DFT results

compound, symmetry, case, method, remark, result
MnCo3B2, "Fmm2, no. 42", "(110) surface, 5.4 Å thick film", r2SCAN, -, density of states within about 0.2 eV of the Fermi level 0.531 states/eV per atom; spin polarisation near the Fermi level -26.43 %; largest spin moment on one atom 3.561 μB
V4W, "R-3m, no. 166", -, LDA (VWN), -, density of states within about 0.2 eV of the Fermi level 1.453 states/eV per atom
MgZrNi2, -, "(010) film, about 10 Å thick (on the ordered crystal's own axes), with Zn for the outermost Mg", r2SCAN, -, density of states within about 0.2 eV of the Fermi level 0.739 states/eV per atom
Mg3La2Pd2, "C2/m, no. 12", "(100) surface, 4.8 Å thick film", r2SCAN, -, density of states within about 0.2 eV of the Fermi level 0.922 states/eV per atom
CoNiCu2, R-3m, "(11-20) surface, 7.4 Å film", r2SCAN, -, density of states within about 0.2 eV of the Fermi level 0.662 states/eV per atom; spin polarisation near the Fermi level -46.58 %; largest spin moment on one atom 2.007 μB
TbPtP, "P-6m2, no. 187", -, LDA+U, -, density of states within about 0.2 eV of the Fermi level 0.380 states/eV per atom; mean Fermi velocity 4.836 10⁵ m/s; spin polarisation near the Fermi level -2.05 %; largest spin moment on one atom 5.945 μB
PtPd5, "C2/m, no. 12", "(100) surface, 6.7 Å thick film", r2SCAN+SOC, -, density of states within about 0.2 eV of the Fermi level 1.923 states/eV per atom
Mg4Au5Al, P4/mmm, "(110) surface, 9.2 Å film", r2SCAN, -, density of states within about 0.2 eV of the Fermi level 0.308 states/eV per atom
Hf2Nb2CN3, P2/m, "(110) surface, 5.3 Å film", r2SCAN, -, density of states within about 0.2 eV of the Fermi level 0.260 states/eV per atom
Gd2CoAl4Ge2, "I4/mmm, no. 139", "(101) surface, 8.0 Å thick film", PBEsol, -, density of states within about 0.2 eV of the Fermi level 0.628 states/eV per atom; spin polarisation near the Fermi level -10.84 %; largest spin moment on one atom 7.066 μB
LaY5Al4, "P4/mmm, no. 123", "(101) surface, 10.5 Å thick film", r2SCAN+rVV10, doubtful, density of states within about 0.2 eV of the Fermi level 0.832 states/eV per atom
AuGeP2, "I-42d, no. 122", "(110) surface, 3.9 Å thick film", HSE06, -, density of states within about 0.2 eV of the Fermi level 0.500 states/eV per atom
SrAg5Se4, "Immm, no. 71", "(100) surface, 6.3 Å thick film", HSE06, -, density of states within about 0.2 eV of the Fermi level 0.159 states/eV per atom
Fe5Ni6Ge, -, "(001) surface slab, thickness ≈ 10 Å, indices referred to the ordered cell, Cr substituted for the outermost Fe", PBEsol, -, density of states within about 0.2 eV of the Fermi level 1.137 states/eV per atom; spin polarisation near the Fermi level 19.59 %; largest spin moment on one atom 3.230 μB
IrB3, "P-6m2, no. 187", "(11-20) surface, 7.3 Å thick film", r2SCAN, -, density of states within about 0.2 eV of the Fermi level 0.363 states/eV per atom
RuB, P63/mmc, -, r2SCAN+SOC, -, density of states within about 0.2 eV of the Fermi level 0.239 states/eV per atom; mean Fermi velocity 7.143 10⁵ m/s
MgTi4O8, "F-43m, no. 216", "(001) surface, 12.6 Å thick film", PBEsol, -, density of states within about 0.2 eV of the Fermi level 0.394 states/eV per atom
Ti3MoNi2, "P4/mmm, no. 123", -, r2SCAN+rVV10, -, density of states within about 0.2 eV of the Fermi level 1.071 states/eV per atom
zirconium monosulfide, -, "(100) surface slab, ca. 9 Å thick", TM, -, density of states within about 0.2 eV of the Fermi level 0.644 states/eV per atom
Y2Pt2In3, "C2/m, no. 12", "(001) surface, 6.8 Å thick film", HSE06, -, density of states within about 0.2 eV of the Fermi level 0.492 states/eV per atom
XA-type Mn2FeAl, -, -, r2SCAN, -, density of states within about 0.2 eV of the Fermi level 1.127 states/eV per atom; mean Fermi velocity 2.514 10⁵ m/s; spin polarisation near the Fermi level -64.07 %; largest spin moment on one atom 3.514 μB
Mg3Y3PtSi2, P-62m, "(10-10) surface, 18.6 Å film", LDA, -, density of states within about 0.2 eV of the Fermi level 0.451 states/eV per atom
Ru2AuAl3, -, "(110) surface slab, thickness ≈ 11 Å, indices referred to the ordered cell, Ga substituted for the outermost Al", HSE06, -, density of states within about 0.2 eV of the Fermi level 0.193 states/eV per atom
LaAlGe2, "Cmcm, no. 63", "(001) surface, 4.7 Å thick film", LDA, doubtful, density of states within about 0.2 eV of the Fermi level 0.382 states/eV per atom
LaCoBC, P4/nmm, -, HISS, "doubtful: the cells may be in different spin or electronic states, so their differences needn't come from the stated change", density of states within about 0.2 eV of the Fermi level 0.347 states/eV per atom; spin polarisation near the Fermi level -55.04 %; largest spin moment on one atom 1.681 μB
LaAuGaAl2, -, "(100) surface slab, ~9 Å slab cut parallel to {100} of the tetragonal parent structure, with Zn occupying the outermost Al sites", PBEsol, -, density of states within about 0.2 eV of the Fermi level 0.571 states/eV per atom
Fe2MnGeN, "I4/mcm, no. 140", "(100) surface, 7.7 Å thick film", r2SCAN, not the ground state, density of states within about 0.2 eV of the Fermi level 0.571 states/eV per atom; spin polarisation near the Fermi level -36.30 %; largest spin moment on one atom 3.428 μB
Hf3Pd5, "P4/mmm, no. 123", -, mBEEF, -, density of states within about 0.2 eV of the Fermi level 0.472 states/eV per atom
Mg2GaGe, P21/m, "(010) surface, 6.0 Å film", HSE06, -, density of states within about 0.2 eV of the Fermi level 0.237 states/eV per atom
Sr3Ni3Ga4, "R3m, no. 160", -, r2SCAN+rVV10, -, density of states within about 0.2 eV of the Fermi level 0.319 states/eV per atom
AgCu2, I4/mmm, "(101) surface, 10.6 Å film", BEEF-vdW, -, density of states within about 0.2 eV of the Fermi level 0.291 states/eV per atom
Fe3Co2, "I4/mmm, no. 139", "(001) surface, 21.1 Å thick film", BEEF-vdW, -, density of states within about 0.2 eV of the Fermi level 0.824 states/eV per atom; spin polarisation near the Fermi level -65.29 %; largest spin moment on one atom 2.916 μB